Simulation summary

r2SCAN meta-GGA run on TiPdAl5 (space group P4/mmm, No. 123) finished: average interband dielectric loss factor ε″ over the 800–2500 nm band = 23
r2SCAN meta-GGA run on Tm2Co3Si5 (space group C2/c, No. 15) finished: mean atomic volume = 14.2 A^3/atom
r2SCAN meta-GGA run on YRh4Al8 (space group I4/mmm, No. 139) finished: mean atoms-in-molecules (AIM) charge on Y = 1.65 e, mean atoms-in-molecules (AIM) charge on Rh = -2.98 e, mean atoms-in-molecules (AIM) charge on Al = 1.28 e
r2SCAN meta-GGA run on SrFe2As2 (Sr-122) (space group I4/mmm, No. 139) finished: number of 3d electrons per iron atom in filled states = 6.7, mean energy of the filled iron 3d states measured from the Fermi level = -2.99 eV, number of 4s electrons per arsenic atom in filled states = 1.7, mean energy of the filled arsenic 4s states measured from the Fermi level = -11.57 eV, number of 4p electrons per arsenic atom in filled states = 4.3, mean energy of the filled arsenic 4p states measured from the Fermi level = -3.52 eV
r2SCAN meta-GGA run on Nb3V5Ir4B8 (space group Pm, No. 6) finished: closest B–B contact distance = 1.76 Å, minimum Ir–B interatomic distance = 2.17 Å, minimum V–B interatomic distance = 2.26 Å, minimum Nb–B interatomic distance = 2.38 Å
r2SCAN meta-GGA run on ScZr2Sn2 (space group P4/mbm, No. 127) finished: ε_2^inter(3 eV) = 12, ε_2^inter(5 eV) = 9.3
r2SCAN meta-GGA run on CaLaSn6 (space group P4/mmm, No. 123) (remark: metallic, and in good metals electrons carry most of the heat) finished: Pugh's ductility index (B/G) = 2.09, longitudinal wave velocity = 3.61 km s⁻¹, shear wave velocity = 1.95 km s⁻¹, Debye-averaged speed of sound = 2.17 km s⁻¹, Debye temperature (Θ_D) = 215 K, theoretical minimum κ_L = 0.46 W/(m K)
r2SCAN+SOC run on RbKUS4 (space group Cmcm, No. 63) finished: E_g (r2SCAN+SOC) = 0.29 eV